Simulation summary

Calculations on Cr9CoCa10O40 [I-4m2] with r²SCAN+U yield a V/N of 13.6 A^3/atom.
With hybrid DFT (HSE06), we obtain for tin tetraborate (SnB4O7) [Cc] a computed direct gap E_g^dir of 4.56 eV.
With DFT (r2SCAN), we obtain for an AlPtIrSi3(02-21) slab [R3m] a surface formation energy of 1.46 J/m2.
Calculations on a kesterite-type ZnCu2SiTe4(110) slab with DFT (r2SCAN) yield a surface formation energy of 0.49 J/m2.
Calculations on IrPt12Ag13 [R-3] with DFT (r2SCAN) yield a ρ_calc of 15.74 g/cm³, an energy above the convex hull of competing phases of 29 meV/atom, an E_coh of 4.36 eV/atom and a density of states at the Fermi level of 0.36 per eV per atom.
With DFT (r2SCAN), we obtain for Nb3CoBa4O12 [R-3m] a ρ_calc of 6.52 g/cm³, an energy above the convex hull of competing phases of 35 meV/atom, an E_coh of 6.31 eV/atom and a density of states at the Fermi level of 0.14 per eV per atom.
With hybrid DFT (HSE06), we obtain for YLuO3 [P6_3/mmc] a computed VBM–CBM gap of 4.81 eV.
Calculations on a Zn4Ir3Ni(211) slab [Im-3m] with DFT (r2SCAN) yield a surface formation energy of 2.15 J/m2.